LDA gives tetragonal Ti$_{4}$TaGe$_{5}$ (P4/mmm) a ΔH$_{f}$ of -0.40 eV/atom. r2SCAN predicts that cubic IrCu (Pm$\bar{3}$m) has a ΔH$_{f}$ of 0.28 eV/atom. As measured, W2N (Fm-3m) has a formation enthalpy of -71 kJ/mol, or -0.245 eV/atom (298 K). PBEsol predicts that W2N (P-31m) has a ΔH$_{f}$ of -0.18 eV/atom. PBEsol gives tetragonal Fe$_{2}$Pt$_{5}$Zn (I4/mmm) (spins ferromagnetic) a ΔH$_{f}$ of -0.28 eV/atom. SOGGA11 gives orthorhombic carbon diselenide (Cmce) (remark: doubtful: it includes the strain energy of another functional's geometry) a ΔH$_{f}$ of 0.86 eV/atom. r²SCAN+rVV10 predicts that trigonal HfZrS$_{3}$Te (P3m1) has a ΔH$_{f}$ of -1.65 eV/atom. optPBE-vdW gives triclinic C$_{12}$H$_{4}$I$_{4}$O$_{2}$S$_{4}$ (P$\bar{1}$) a ΔH$_{f}$ of -0.02 eV/atom. SCAN gives cubic BaPbSc$_{4}$O$_{8}$ (F$\bar{4}$3m) (remark: doubtful: it includes the strain energy of another functional's geometry) a ΔH$_{f}$ of -3.33 eV/atom.